Simulation summary

Q: What does r2SCAN+rVV10 give for a shorted capacitor of tetragonal (P4mm) BaTiO3 (001) between Au(001) electrodes (16 cation planes thick, ending in TiO2 below and BaO above, fcc Au strained to fit the film, abrupt single-domain model, polarized toward the top interface, reached by spontaneous reversal from the opposite polarity, at the interface that the polarization points away from) (remark: not checked against measurements)?
A: The areal density of contacts from the film's O to the electrode's Au is 12.7 per nm², the shortest length of contacts from the film's O to the electrode's Au is 2.38 Å, the mean length of contacts from the film's O to the electrode's Au is 2.38 Å, the areal density of contacts from the film's Ti to the electrode's Au is 25.4 per nm², the shortest length of contacts from the film's Ti to the electrode's Au is 3.20 Å and the mean length of contacts from the film's Ti to the electrode's Au is 3.20 Å.